Calculations on Al5NP3As(100) (space group Imm2, #44) (thickness t = 5.6 Å) with DFT-r2SCAN (remark: doubtful: so small a gap may close between the k-points) yield a calculated electronic band gap of 0.09 eV.
With DFT-HSE06, we obtain for the (110) surface of Ag2SnTe3 (space group Cmc21) (13.5 Å film) a nearest-neighbor distance averaged over all atoms of 2.734 angstrom, a vertical distance between the film's topmost and bottommost nuclei of 11.98 angstrom and a separation of the closest pair of atoms of 2.662 angstrom.
Calculations on Mg8Bi (space group I4/mmm, #139) with DFT-PBEsol yield a lowest q = 0 optical phonon frequency ν_opt (minus sign if imaginary) of 69.29 cm-1.
With DFT-r2SCAN, we obtain for a neutral Ti-on-Cu antisite (site 2 of 2) in Ti5Cu3 (space group P4/mmm, #123) (32-site supercell) a mean outward NN displacement Δr around the defect of 0.030 angstrom and a greatest distance moved by any host atom of 0.132 angstrom.